DFT results

We ran rVV10 on C14H12N2S4 (P-1) (at 8 GPa) and found that its volume is 8.8 Å³ per atom.

We ran DFT-HSE06 on Ca2Sr2SiGe (P-4m2) (remark: doubtful) and found that its mean electron effective mass is 0.45 electron masses.

We ran DFT-r2SCAN on tetragonal ZnPtRhHf (I4̄m2) and found that its density of states within about 0.2 eV of the Fermi level is 0.264 states/eV per atom and its mean Fermi velocity is 7.863 10⁵ m/s.

We ran PET-MAD-S 1.6 (machine-learned potential) on monoclinic Rb₂AsSiH (P2₁/m) and found that its lowest optical phonon at the zone centre (negative if imaginary) is 49.90 cm⁻¹.

We ran vdW-DF2 on SnTiSe4 (P-42c) and found that its density of states within about 0.4 eV of the Fermi level is 0.251 states/eV per atom.

When RuPd2Si4 (R-3m) is calculated with DFT-r2SCAN, the volume is 15.5 Å³ per atom.

We ran MACE-MPA-0 (machine-learned potential) on hexagonal Sc₂AsTe (P6₃/mmc) and found that its elastic constant C44 is 60.16 GPa, its Poisson's ratio (Hill average) is 0.218, its longitudinal speed of sound in a polycrystal is 5.068 km/s, its transverse speed of sound in a polycrystal is 3.042 km/s and its elastic Debye temperature is 352.8 K.

When rhombohedral Au₄BaSb₂ (R3̄m) is calculated with DFT-HSE06 (remark: doubtful: it includes the strain energy of another functional's geometry), the formation energy is -0.41 eV per atom.

When monoclinic Fe₂Se₃O₁₂ (P2₁/c) is calculated with DFT-r2SCAN (remark: not the ground state), the formation energy is -0.92 eV per atom.

When URh2Si2 (Fmmm) (+1.5% biaxial strain in the (110) plane) is calculated with DFT-PBEsol, the lattice constant a is 5.573 Å, the lattice constant b is 5.699 Å, the lattice constant c is 10.13 Å, the density is 10.32 g/cm³, the mean distance to the nearest neighbour is 2.515 Å and the shortest distance from Si to its first shell of neighbours is 2.368 Å.

We ran DFT-PBEsol on tetragonal PtTa₈ (I4/mmm) and found that its elastic constant C33 is 304.3 GPa, its elastic constant C44 is 85.52 GPa, its Poisson's ratio (Hill average) is 0.335, its longitudinal speed of sound in a polycrystal is 4.350 km/s, its transverse speed of sound in a polycrystal is 2.166 km/s and its elastic Debye temperature is 279.9 K.

We ran DFT-r2SCAN on monoclinic NbTa₅S₈ (Pm) and found that its density of states within about 0.4 eV of the Fermi level is 0.377 states/eV per atom.

We ran rVV10 on monoclinic C₁₀H₁₈ (P2₁/c) (at 2 GPa) and found that its hole mass (harmonic mean over directions) is 1.830 m_e.

When NbV2C (Cmcm) is calculated with DFT-PBEsol, the refractive index at 589 nm is 3.901, the refractive index at 193 nm is 1.670 and the extinction coefficient at 193 nm is 2.446.

When tetragonal TaCo₂Si₂ (I4/mmm) (-1.2% biaxial strain in the (100) plane) is calculated with PET-OMat-S (machine-learned potential), the energy relative to the unstrained cell is 3.985 meV/atom and the mean in-plane stress, positive in tension is -4.087 GPa.

We ran DFT-HSE06 on hexagonal AlAgZr (P6̄2m) and found that its elastic constant C33 is 177.6 GPa, its elastic constant C44 is 78.46 GPa, its Poisson's ratio (Hill average) is 0.278, its longitudinal speed of sound in a polycrystal is 5.500 km/s, its transverse speed of sound in a polycrystal is 3.050 km/s and its elastic Debye temperature is 380.9 K.

When rhombohedral Ni₂AgIO₆ (R3) (+2% biaxial strain in the (0001) plane) is calculated with DFT-r2SCAN (remark: not the ground state), the net magnetic moment is 0.40 μB per atom.

When Fe10CoPd (C2/m) (-2% uniaxial strain along [010]) is calculated with PBEsol+DMFT, the largest lasting moment of a d shell in the paramagnet is 2.341 μB and the largest instantaneous moment of a d shell is 2.640 μB.

We ran rev-vdW-DF2 on monoclinic Hf₃SSe₃Te₂ (Cm) (+1.6% biaxial strain in the (100) plane, other dimensions held) and found that its density of states within about 0.2 eV of the Fermi level is 0.090 states/eV per atom, its energy relative to the unstrained cell is 2.943 meV/atom and its mean in-plane stress, positive in tension is 1.222 GPa.

We ran DFT-PBEsol on HgSe (P63mc) (on the lattice of HgS) and found that its calculated band gap is 0.00 eV. In the lab, unstrained HgSe (F-43m) shows a band gap of 0.0 eV (zero-gap material).

We ran DFT-PBEsol on tetragonal NiRh₄Sr₂Sb₃ (P4̄m2) and found that its net magnetic moment is 0.06 μB per atom.

We ran DFT-r2SCAN on B20 MnSi (P213) (at 5 GPa) and found that its net magnetic moment is 1.00 μB per atom. Measurements on MnSi (B20, P213) at ambient pressure find a saturation moment per atom of 0.2 μB (spontaneous moment per Mn; helimagnetic in zero field).

When monoclinic MnZnSnAgSe₄ (C2) (spins parallel) is calculated with HISS, the largest spin moment on one atom is 4.297 μB.

We ran DFT (LDA) on SrLa2HfO6 (R-3) (remark: doubtful: it includes the strain energy of another functional's geometry) and found that its formation energy is -3.66 eV per atom.

We ran DFT-PBEsol on monoclinic CoSr₂N₂O₈ (C2/m) (at 2 GPa) and found that its largest spin moment on one atom is 0.922 μB.

When hexagonal Al₆CoGe₂ (P6̄) (-4.5% uniaxial strain along [11-20], other dimensions held) is calculated with PBEsol+DMFT, the largest lasting moment of a d shell in the paramagnet is 0.052 μB, the largest instantaneous moment of a d shell is 1.292 μB and the mass enhancement of the quasiparticles is 1.053.

When orthorhombic bismuth(III) telluride (Bi₂Te₃) (Fdd2) (-1% biaxial strain in the (100) plane) is calculated with PBEsol+D3, the calculated smallest direct gap is 0.365 eV. In experiments on unstrained Bi2Te3 (R-3m), the smallest direct gap is 0.18 eV.

When rhombohedral Bi₂Cu₃K₂Rb (R3̄m) is calculated with DFT-PBEsol, the lowest optical phonon at the zone centre (negative if imaginary) is -52.40 cm⁻¹.

We ran DFT-r2SCAN on orthorhombic Ti₂MgCaO₆ (Pmn2₁) and found that its formation energy is -3.33 eV per atom.

When tetragonal calcium metaborate (CaB₂O₄) (I4/m) is calculated with DFT-r2SCAN, the hole mass (harmonic mean over directions) is 1.808 m_e.

When rhombohedral CuK₄RbSb₂ (R3̄m) is calculated with rSCAN, the hole mass (harmonic mean over directions) is 0.924 m_e.

We ran SevenNet-l3i5 (machine-learned potential) on rhombohedral BTl₃Al₃Sb₇ (R3m) and found that its lowest optical phonon at the zone centre (negative if imaginary) is 13.41 cm⁻¹.